Computed values

Q: What does r2SCAN+rVV10 on rev-vdW-DF2 geometries give for an ordered monolayer of the silanetriol C8H20O3Si (O-H* + R-Si(OH)3 → O-Si(OH)2R* + H2O, R = octyl) on hydroxylated wurtzite ZnO(0001), with 5.6 bridging OH per nm² (3.7 molecules per nm², 2 per cell) (remark: not checked against measurements; the polar slab has an unscreened field; the silanes aren't cross-linked; protons moved, so the layer isn't quite the equation's product; includes a rearrangement of the surface)?
A: The reaction energy per molecule (from the uncoated surface and the gas, negative if favourable) is -2.17 eV.

Q: What does optB88-vdW on rev-vdW-DF2 geometries give for an ordered monolayer of the alcohol C12H26O (R-OH → RO* + ½ H2, R = dodecyl) on (111) face of bare platinum (5 molecules per nm², 1 per cell) (remark: not checked against measurements)?
A: The reaction energy per molecule (from the uncoated surface and the gas, negative if favourable) is -0.97 eV.

Task: estimate the r2SCAN+rVV10 on rev-vdW-DF2 geometries result for an ordered monolayer of the phosphonic acid C4H11O3P (R-PO(OH)2 → RPO3* + H2, R = butyl) on bare RuAl(110) (3.99 molecules per nm², 1 per cell) (remark: not checked against measurements; r2SCAN+rVV10's magnetism here may be an artefact).
Answer: reaction energy per molecule (from the uncoated surface and the gas, negative if favourable) -2.10 eV and work function of the uncoated surface 4.81 eV

Q: What does optB88-vdW on rev-vdW-DF2 geometries give for an ordered monolayer of the carboxylic acid C13H26O2 (R-COOH → RCOO* + H*, R = dodecyl, H* on a surface anion) on bare tetragonal SrTiO3(001), TiO2-ended (3.3 molecules per nm², 1 per cell) (remark: not checked against measurements)?
A: The reaction energy per molecule (from the uncoated surface and the gas, negative if favourable) is -3.62 eV.

Task: estimate the optB88-vdW on rev-vdW-DF2 geometries result for an ordered monolayer of the phosphonic acid C6H6F9O3P (R-PO(OH)2 → RPO3H* + ½ H2, R = 1H,1H,2H,2H-perfluorohexyl) on (110) face of bare tantalum (3.72 molecules per nm², 2 per cell) (remark: not checked against measurements).
Answer: reaction energy per molecule (from the uncoated surface and the gas, negative if favourable) -3.80 eV

Task: estimate the rev-vdW-DF2 result for an ordered monolayer of the amine C4H11N (R-NH2 → RNH2*, R = butyl) on pristine (110) surface of rutile TiO₂ (2.61 molecules per nm², 1 per cell) (remark: not checked against measurements; sensitive to the slab's thickness).
Answer: reaction energy per molecule (from the uncoated surface and the gas, negative if favourable) -1.65 eV and reaction energy per area (from the uncoated surface and the gas, negative if favourable) -4.3 eV/nm²

Q: What does rev-vdW-DF2 give for an ordered monolayer of the amine C8H19N (R-NH2 → RNH2*, R = octyl) on adsorbate-free monoclinic ZrO₂(001) surface (3.73 molecules per nm², 1 per cell) (remark: not checked against measurements; the surface may rebuild to a lower form)?
A: The reaction energy per molecule (from the uncoated surface and the gas, negative if favourable) is -2.01 eV and the reaction energy per area (from the uncoated surface and the gas, negative if favourable) is -7.5 eV/nm².

Task: estimate the optB88-vdW on rev-vdW-DF2 geometries result for an ordered monolayer of the thiol C12H23F3S (R-SH → RS* + ½ H2, R = 12,12,12-trifluorododecyl) on (111) face of bare iridium (3.93 molecules per nm², 1 per cell) (remark: not checked against measurements; a thicker slab probably binds a little more strongly).
Answer: reaction energy per molecule (from the uncoated surface and the gas, negative if favourable) -3.18 eV